Calculations on Mn3Nb2Ge in P63/mmc, No. 194 with r²SCAN yield a transverse speed of sound in a polycrystal of 3.488 km/s and an elastic Debye temperature of 475.5 K.
With PBEsol, we obtain for a neutral H interstitial in HfTi2GeO8 in Pm (24-atom cell) (remark: doubtful) a net spin moment of the cell of 0.996 μB and a largest spin moment on one atom of 0.274 μB.
With SevenNet-0 (machine-learned potential), we obtain for Pd5Ti2 in C2/c, No. 15 (remark: without LO-TO splitting) a top optical phonon of 214 cm⁻¹.
Calculations on a (0 0 1)-oriented surface of TiGe in Cmcm, No. 63 (5.5 Å film) with PBEsol yield a density of states within about 0.2 eV of the Fermi level of 0.683 states/eV per atom.
Calculations on a (0001) film of Ga2PAs (about 13 Å thick) with HSE06 yield a calculated band gap of 0.00 eV.
With HSE06, we obtain for a (100) film of NiRb3O2 (about 9 Å thick, with K for the outermost Rb) a net moment of 0.17 μB per atom.
With r²SCAN, we obtain for Sn substituting for In in TlSe-type InGaTe2 in I4/mcm (1 in 8) (remark: doubtful: the cell's symmetry or starting geometry may have kept it from a lower structure) a mean distance from the doped site to its 10 nearest neighbours of 3.530 Å.
With HSE06, we obtain for SnPb5SeTe2S3 in Pm an energy of formation of -0.46 eV per atom.
Calculations on V5S4 in I4/m with PBEsol yield a density of states within about 0.4 eV of the Fermi level of 0.615 states/eV per atom.
With HSE06, we obtain for a (0 0 1)-oriented surface of La5Mg6Sr in Immm, No. 71 (8.4 Å film) a work function of 3.32 eV.
Calculations on a (100) film of ruthenium diboride (RuB2) (about 10 Å thick, with Fe for the outermost Ru) with HSE06 yield a density of states within about 0.2 eV of the Fermi level of 0.231 states/eV per atom.
Calculations on a (0 0 1)-oriented surface of Ru6TaTi5 in Immm, No. 71 (19.5 Å film) with r²SCAN yield a calculated band gap of 0.00 eV.
With r2SCAN+SOC, we obtain for GaRuV in I4mm, No. 107 a density of states within about 0.2 eV of the Fermi level of 0.471 states/eV per atom and a mean Fermi velocity of 3.380 10⁵ m/s.
Calculations on the (110) surface of Ir2ZnAl in Fm-3m (12.7 Å film) with PBEsol (remark: doubtful) yield a density of states within about 0.2 eV of the Fermi level of 0.579 states/eV per atom.
Calculations on a neutral Zn vacancy (site 3 of 4) in Sr3Zn11 in C2/m (28-atom cell) with r²SCAN yield a density of states within about 0.4 eV of the Fermi level of 0.424 states/eV per atom.
Calculations on a (11-20)-oriented surface of NiRu3 in P-6m2, No. 187 (4.0 Å film) with HSE06 (remark: doubtful: it includes the strain energy of another functional's geometry) yield a surface energy of 3.12 J/m².